First-principles data

According to r2SCAN+rVV10, from the elastic constants, LiAlSe2 (lithium aluminum selenide) (#122) has a polycrystalline P-wave velocity VP of 4.44 km s⁻¹, a vt (polycrystal) of 2.37 km s⁻¹ and a θD from the elastic constants Cij of 275 K. According to r2SCAN, from the elastic constants, SiTeS (#14) has a polycrystalline P-wave velocity VP of 2.10 km s⁻¹, a vt (polycrystal) of 1.18 km s⁻¹ and a θD from the elastic constants Cij of 102 K. According to r2SCAN+rVV10, from the elastic constants, CuZnGaTe3 (#8) has a polycrystalline P-wave velocity VP of 3.93 km s⁻¹, a vt (polycrystal) of 2.13 km s⁻¹ and a θD from the elastic constants Cij of 233 K. At the r2SCAN, from the elastic constants level, Sr2ZrO4 (#138) shows a polycrystalline P-wave velocity VP of 6.33 km s⁻¹, a vt (polycrystal) of 3.41 km s⁻¹ and a θD from the elastic constants Cij of 453 K. According to r2SCAN, from the elastic constants, InAlS3 (#169) has a polycrystalline P-wave velocity VP of 4.16 km s⁻¹, a vt (polycrystal) of 2.38 km s⁻¹ and a θD from the elastic constants Cij of 272 K. At the r2SCAN, from the elastic constants level, zircon-type gadolinium vanadate shows a polycrystalline P-wave velocity VP of 6.03 km s⁻¹, a vt (polycrystal) of 2.98 km s⁻¹ and a θD from the elastic constants Cij of 401 K. At the r2SCAN, from the elastic constants level, Ca3AlAs3 (Pnma) shows a polycrystalline P-wave velocity VP of 5.12 km s⁻¹, a vt (polycrystal) of 3.03 km s⁻¹ and a θD from the elastic constants Cij of 343 K. According to r2SCAN, from the elastic constants, B1 calcium sulfide has a polycrystalline P-wave velocity VP of 6.78 km s⁻¹, a vt (polycrystal) of 4.09 km s⁻¹ and a θD from the elastic constants Cij of 470 K. According to r2SCAN, from the elastic constants, Ga4GeSb2Te (#82) has a polycrystalline P-wave velocity VP of 4.26 km s⁻¹, a vt (polycrystal) of 2.51 km s⁻¹ and a θD from the elastic constants Cij of 272 K. At the r2SCAN, from the elastic constants level, HfS2 (hafnium disulfide) (#62) shows a polycrystalline P-wave velocity VP of 4.40 km s⁻¹, a vt (polycrystal) of 2.06 km s⁻¹ and a θD from the elastic constants Cij of 251 K.